Computed values

Compound; Space group; Theory; Remark; Highest phonon wavenumber at q = 0 (without LO–TO splitting) [cm^-1]
AlMgRh; P6̄2m; PET-MAD-S 1.6 (machine-learned potential); without LO-TO splitting; 394
InAl2P2As; P3m1; PET-MAD-S 1.6+D3(BJ) (machine-learned potential); without LO-TO splitting; 438